Relaxed structures from a DFT study of the aqueous cleavage of the Si-O bond of Si(OSiH3)F2-OSiH3 (a cluster model of SiO2) by F⁻; 6 further explicit waters

They can include metastable forms and fragments. Learned potentials proposed many of the starting structures.

The reactants' complex (3 F, 18 H, 8 O and 3 Si atoms, charge -1, singlet), relaxed in B3LYP-D4 in a continuum of water:
32
pbc="F F F"
F 1.909 -0.055 4.318
Si 1.178 -0.105 2.88
F 2.277 -0.898 2.034
O 1.034 1.44 2.477
Si 0.268 2.522 1.479
O -0.154 -0.95 3.165
Si -1.668 -1.331 2.601
F 0.139 -0.252 0.544
O -1.958 0.26 -0.983
O 2.153 0.192 -1.107
O 0.755 -0.059 -3.483
O 0.54 -2.702 -0.363
O -1.113 -1.927 -2.504
O -0.869 2.072 -2.845
H 0.881 2.53 0.135
H -1.18 2.239 1.406
H 0.475 3.848 2.109
H -2.391 -1.89 3.768
H -2.37 -0.12 2.13
H -1.599 -2.357 1.542
H -1.194 0.11 -0.37
H -1.646 0.965 -1.591
H 2.445 1.108 -0.987
H 1.411 0.074 -0.459
H 1.323 0.018 -2.679
H 0.116 -0.772 -3.246
H 1.462 -2.708 -0.657
H 0.409 -1.803 0.038
H -1.547 -1.19 -2.011
H -0.529 -2.331 -1.822
H -0.313 2.712 -2.375
H -0.244 1.363 -3.143

The products' complex (3 F, 18 H, 8 O and 3 Si atoms, charge -1, singlet), relaxed in B3LYP-D4 in a continuum of water:
32
pbc="F F F"
F -0.159 2.881 -2.634
Si -0.007 1.569 -1.664
F 0.801 0.749 -2.938
O 1.36 1.472 -0.736
Si 2.036 2.224 0.558
O -0.076 -0.993 2.056
Si 1.526 -1.372 2.158
F -0.836 2.45 -0.418
O 2.175 -1.519 -2.149
O -1.734 -2.356 0.525
O -1.604 1.325 2.002
O -0.559 -2.259 -1.962
O -1.183 0.403 -1.699
O -3.159 0.024 0.194
H 1.941 3.699 0.419
H 1.385 1.818 1.825
H 3.464 1.832 0.608
H 2.268 -0.97 0.934
H 2.079 -0.636 3.318
H 1.709 -2.834 2.351
H -1.911 0.433 -1.038
H -0.678 -1.552 1.472
H -2.383 -1.631 0.386
H -1.277 -2.438 -0.349
H 2.508 -1.355 -1.253
H -0.984 0.566 2.091
H -4.088 0.29 0.132
H -0.816 -1.306 -1.979
H -1.254 1.835 1.245
H -2.77 0.526 0.955
H 1.804 -0.658 -2.432
H 0.421 -2.215 -1.977

An intermediate (3 F, 18 H, 8 O and 3 Si atoms, charge -1, singlet), relaxed in B3LYP-D4 in a continuum of water:
32
pbc="F F F"
F 0.555 1.948 2.601
Si -0.344 1.075 1.546
F -1.755 1.632 2.355
O -0.729 -0.505 1.884
Si -2.071 -1.213 2.551
O -0.842 1.779 0.122
Si -2.128 2.768 -0.234
F 1.104 0.561 0.8
O 0.672 -2.567 0.534
O 2.817 2.09 -0.679
O -1.229 -2.346 -1.402
O -0.414 0.166 -2.215
O 2.315 0.061 -2.554
O 2.98 -1.956 -0.847
H -2.236 -0.819 3.97
H -3.29 -0.866 1.785
H -1.846 -2.675 2.474
H -2.107 3.989 0.604
H -3.415 2.056 -0.061
H -1.97 3.147 -1.657
H 1.509 -2.325 0.068
H 0.397 -1.767 1.026
H 2.239 1.606 -0.053
H 3.699 2.064 -0.276
H -2.086 -2.324 -0.949
H -0.561 -2.498 -0.683
H -0.743 -0.722 -1.933
H -0.476 0.718 -1.411
H 2.593 0.82 -1.994
H 1.327 0.074 -2.489
H 3.275 -2.716 -1.37
H 2.758 -1.253 -1.513

An intermediate (3 F, 18 H, 8 O and 3 Si atoms, charge -1, singlet), relaxed in B3LYP-D4 in a continuum of water:
32
pbc="F F F"
F 0.391 -2.597 -0.405
Si -0.542 -1.474 0.502
F -1.924 -2.408 0.113
O -1.563 -0.283 1.27
Si -3.18 -0.333 1.531
O 0.882 -0.502 0.791
Si 1.759 -0.344 2.164
F -0.307 -2.369 1.927
O -0.562 2.221 1.599
O 2.497 0 -1.382
O -0.702 2.05 -1.142
O 0.864 -1.742 -2.927
O -0.815 -0.552 -1.133
O 1.805 2.497 -2.18
H -3.528 0.907 2.275
H -3.971 -0.341 0.274
H -3.595 -1.493 2.362
H 2.707 0.782 1.957
H 2.563 -1.559 2.462
H 0.926 -0.038 3.354
H -0.756 0.463 -1.12
H -1.26 2.728 2.04
H 1.905 -0.172 -0.609
H 2.123 -0.567 -2.084
H -0.271 -0.877 -1.892
H -0.895 1.287 1.573
H 2.326 3.144 -1.681
H 0.181 2.293 -1.514
H 0.616 -2.123 -3.783
H 2.138 1.609 -1.882
H -0.645 2.265 -0.18
H 0.833 -2.472 -2.279

An intermediate (3 F, 18 H, 8 O and 3 Si atoms, charge -1, singlet), relaxed in B3LYP-D4 in a continuum of water:
32
pbc="F F F"
F 0.476 -2.652 -0.257
Si -0.46 -1.476 0.564
F -1.855 -2.462 0.304
O -1.498 -0.296 1.403
Si -3.06 -0.475 1.851
O 0.939 -0.443 0.751
Si 1.79 -0.093 2.102
F -0.146 -2.281 2.046
O -0.698 2.248 1.295
O 2.66 -0.425 -1.394
O -0.439 1.756 -1.236
O 0.763 -1.508 -3.146
O -0.792 -0.665 -1.041
O 2.046 2.137 -1.907
H -3.431 0.747 2.617
H -3.993 -0.568 0.696
H -3.291 -1.647 2.735
H 2.675 1.059 1.786
H 2.663 -1.222 2.524
H 0.935 0.282 3.256
H -1.696 -0.85 -1.335
H -1.455 2.799 1.545
H 2.042 -0.487 -0.623
H 2.155 -0.858 -2.118
H -0.588 0.667 -1.16
H -0.994 1.303 1.433
H 2.17 2.323 -2.85
H 0.519 1.933 -1.527
H 0.161 -1.254 -2.402
H 2.38 1.206 -1.77
H -0.53 2.089 -0.282
H 0.552 -0.886 -3.859

An intermediate (3 F, 18 H, 8 O and 3 Si atoms, charge -1, singlet), relaxed in B3LYP-D4 in a continuum of water:
32
pbc="F F F"
F 0.728 0.119 3.039
Si 0.336 0.371 1.407
F -1.261 0.878 1.86
O 1.921 -0.092 0.858
Si 3.25 -0.45 1.742
O -0.112 0.858 -0.388
Si 0.238 2.347 -1.095
F 0.815 2.013 1.514
O -3.788 -0.828 -1.041
O -1.227 -0.781 -1.949
O 0.473 -2.735 -0.999
O 2.288 -0.722 -1.779
O -0.257 -1.23 1.125
O -3.337 1.515 0.271
H 3.664 0.667 2.63
H 4.355 -0.707 0.78
H 3.075 -1.67 2.572
H -0.206 2.198 -2.5
H -0.529 3.434 -0.454
H 1.688 2.618 -1.062
H -1.207 -1.312 1.281
H -3.969 -1.526 -0.393
H 2.171 -0.419 -0.844
H -2.163 -0.901 -1.644
H 0.254 -2.253 -0.158
H 1.215 -2.21 -1.368
H 3.237 -0.884 -1.873
H -0.753 -1.621 -1.74
H -0.585 0.155 -1.001
H -4.038 1.834 0.858
H -3.705 0.005 -0.51
H -2.573 1.326 0.861
